First-principles data

LDA predicts that germanium carbide (F$\bar{4}$3m) (on the lattice of SiC) has a computed E$_g$ of 1.54 eV.
PBE+D3(BJ) gives HfS$_3$SeZr (P3m1) (+1% uniaxial strain along [0001]) (remark: without LO-TO splitting) an ω$_{max}$(Γ) of 331 cm⁻¹.